Calculated properties

r²SCAN+rVV10 gives the reaction Al(NMe2)* + F* + Ga(NMe2)3(g) → Al(NMe2)2* + GaF(NMe2)2(g) at a top Al atom (originally bonded to 3 F and 3 O) on F-terminated α-Al$_{2}$O$_{3}$(0001) (10.2 F/nm²) (1.37 nm² cell of a rebuilt version of the surface) (remark: not checked against measurements; the starting site has a lower form; the surface has many rebuilt forms, and lower ones may exist) a reaction energy ΔE for taking up the ligand of -0.17 eV.